{"compound": "SnGe5", "space_group": "P21", "system": "neutral H interstitial, 24-atom cell, Sn-rich", "method": "HSE06", "remark": "doubtful: it includes the strain energy of another functional's geometry", "formation energy [eV]": 0.9}
{"compound": "Ca-Pt-Zn-Sn compound Ca₂Pt₄ZnSn₃", "space_group": "P4̄m2, tetragonal", "system": "neutral Ca vacancy (V_Ca), 30-atom cell, chemical potentials of the pure elements", "method": "HSE06", "remark": "doubtful: it includes the strain energy of another functional's geometry", "formation energy [eV]": 3.1}
{"compound": "Ba2SrAg", "space_group": "R3m", "system": "neutral H interstitial, 28-atom cell, from the pure elements", "method": "MACE-MPA-0 (machine-learned potential)", "formation energy [eV]": -0.9}
{"compound": "MgPd2Ag", "space_group": "P4/mmm", "system": "neutral Ag vacancy, 32-atom cell, from the pure elements", "method": "PET-OMAD-S (machine-learned potential)", "formation energy [eV]": 1.6}
{"compound": "ZnGa2SnN4", "space_group": "Pmm2", "system": "neutral Ga vacancy, 32-atom cell, from the pure elements", "method": "SevenNet-l3i5 (machine-learned potential)", "formation energy [eV]": 6.5}
{"compound": "Cd₂Pb₆SeTe₇", "space_group": "Pm, monoclinic", "system": "neutral Cd antisite on the Pb site (Cd_Pb) (site 6 of 6), 32-atom cell, chemical potentials of the pure elements", "method": "SevenNet-0 (machine-learned potential)", "formation energy [eV]": 0.2}
{"compound": "SSc₅Se₄", "space_group": "I4/m, tetragonal", "system": "neutral Sc antisite on the Se site (Sc_Se), 30-atom cell, chemical potentials of the pure elements", "method": "PBEsol", "formation energy [eV]": 5.6}
{"compound": "Bi₄Sb₂SeTe₈", "space_group": "P3m1, trigonal", "system": "neutral Se antisite on the Te site (Se_Te) (site 6 of 8), 45-atom cell, chemical potentials of the pure elements", "method": "r2SCAN+D3(BJ)", "formation energy [eV]": -0.2}
{"compound": "MgIn4Ga4", "space_group": "I4/mmm", "system": "neutral He interstitial, 27-atom cell, from the pure elements", "method": "PBEsol", "formation energy [eV]": 2.3}
{"compound": "Ge₂RhSiSr", "space_group": "I4mm, tetragonal", "system": "neutral Si antisite on the Ge site (Si_Ge), 25-atom cell, chemical potentials of the pure elements", "method": "MACE-MPA-0 (machine-learned potential)", "formation energy [eV]": -0.1}
{"compound": "Ba3MnNb2O9", "space_group": "P-3m1", "system": "neutral O vacancy (next to 2 Nb), 30-atom cell, from the pure elements", "method": "r2SCAN+rVV10", "formation energy [eV]": 6.6}
{"compound": "Zn₂Cr₃AlSe₈ (zinc chromium aluminum selenide)", "space_group": "R3̄m, rhombohedral", "system": "neutral Zn antisite on the Cr site (Zn_Cr), 28-atom cell, chemical potentials of the pure elements", "method": "PBEsol", "formation energy [eV]": 0.8}
{"compound": "Pb₈S₄Se₃Te", "space_group": "P1̄, triclinic", "system": "neutral Pb vacancy (V_Pb) (site 2 of 4), 32-atom cell, chemical potentials of the pure elements", "method": "optB86b-vdW", "remark": "doubtful: it includes the strain energy of another functional's geometry", "formation energy [eV]": 2.4}
{"compound": "N₂NiS₂", "space_group": "C2/m, monoclinic", "system": "neutral Ni vacancy (V_Ni), 35-atom cell, chemical potentials of the pure elements", "method": "r2SCAN+rVV10", "formation energy [eV]": 3.0}
{"compound": "CdSSe₂Zn₂", "space_group": "I4̄m2, tetragonal", "system": "neutral Zn antisite on the Cd site (Zn_Cd), 30-atom cell, chemical potentials of the pure elements", "method": "r2SCAN+D3(BJ)", "remark": "doubtful: it includes the strain energy of another functional's geometry", "formation energy [eV]": -0.1}
{"compound": "CaRhCu4", "space_group": "F-43m", "system": "neutral Rh vacancy, 24-atom cell, from the pure elements", "method": "PBEsol", "formation energy [eV]": 0.9}
{"compound": "Mg₂AgInS₄ (magnesium silver indium sulfide)", "space_group": "Cm, monoclinic", "system": "neutral Mg vacancy (V_Mg) (site 2 of 2), 32-atom cell, chemical potentials of the pure elements", "method": "HSE06", "remark": "doubtful: it includes the strain energy of another functional's geometry", "formation energy [eV]": 5.8}
{"compound": "MgRh₂BiO₆ (magnesium rhodium bismuth oxide)", "space_group": "R3, rhombohedral", "system": "neutral Rh vacancy (V_Rh) (site 1 of 2), 40-atom cell, chemical potentials of the pure elements", "method": "r2SCAN", "formation energy [eV]": 2.3}
{"compound": "Mg3Y3CuGe2", "space_group": "P-62m", "system": "neutral H interstitial, 27-atom cell, from the pure elements", "method": "PBEsol", "formation energy [eV]": -0.4}
{"compound": "Pd-Au-In compound Pd₅AuIn₂", "space_group": "I4/mmm, tetragonal", "system": "neutral Au vacancy (V_Au), 32-atom cell, chemical potentials of the pure elements", "method": "PBEsol", "formation energy [eV]": 1.4}
{"compound": "CaPt₂AlGe (calcium platinum aluminum germanide)", "space_group": "P4/nmm, tetragonal", "system": "neutral Ge antisite on the Al site (Ge_Al), 30-atom cell, chemical potentials of the pure elements", "method": "PBEsol", "formation energy [eV]": 0.5}
{"compound": "Ge₆STe₅", "space_group": "Pm, monoclinic", "system": "neutral Te vacancy (V_Te) (site 4 of 5), 24-atom cell, chemical potentials of the pure elements", "method": "r2SCAN", "remark": "doubtful", "formation energy [eV]": 1.7}
{"compound": "CoNi2AgAl4", "space_group": "P4/mmm", "system": "neutral Ag vacancy, 32-atom cell, from the pure elements", "method": "PBEsol", "formation energy [eV]": 0.2}
{"compound": "La₂Cu₂P₃ (lanthanum copper phosphide)", "space_group": "P1̄, triclinic", "system": "neutral Cu vacancy (V_Cu) (5-fold site), 28-atom cell, chemical potentials of the pure elements", "method": "PBEsol", "formation energy [eV]": 1.4}